DFT results

With r2SCAN+D3(BJ)-ATM, we obtain for a (10-10)-oriented surface of Y6PdBi2 (space group P-62m) (14.5 Å thick film) a density of states within about 0.2 eV of the Fermi energy of 1.133 states/eV per atom.